First-principles data

Task: estimate the DFT (r2SCAN) result for BaCaCuS3 [C2/m].
Answer: plasma frequency 1.11 eV, rms band velocity at the Fermi level 1.63 ×10⁵ m/s, ρ_0λ product 70.6 ×10⁻¹⁶ Ω m², minimum plasma frequency 0.34 eV, maximum plasma energy ħω_p 1.70 eV and ρλ product along the best axis 32.3 ×10⁻¹⁶ Ω m²

Task: estimate the DFT (r2SCAN) result for NiPt3Zn2 [P4/mmm].
Answer: net magnetic moment μ 0.00 Bohr magnetons per atom

Q: What does DFT (r2SCAN) give for Hf3Zr2Rh3 [Immm]?
A: The absorptive part of the interband relative permittivity at 0.5 eV is 65, the absorptive part of the interband relative permittivity at 0.75 eV is 55, the absorptive part of the interband relative permittivity at 1 eV is 46, the absorptive part of the interband relative permittivity at 1.25 eV is 35, the absorptive part of the interband relative permittivity at 1.5 eV is 33 and the absorptive part of the interband relative permittivity at 2 eV is 22.

Q: What does DFT (r2SCAN) give for Nd3Ni13B2 [P6/mmm]?
A: The absorptive part of the interband relative permittivity at 3 eV is 13 and the absorptive part of the interband relative permittivity at 5 eV is 6.6.